First-principles data

At the GGA-PBE level, Mn2Fe2Pt5Ni7 (No. 3) (remark: doubtful: it includes the strain energy of another functional's geometry) shows an enthalpy of mixing ΔH_mix from the Cmm2 end members Fe4Pt5Ni7 and Mn4Pt5Ni7 of -5.341 meV/atom.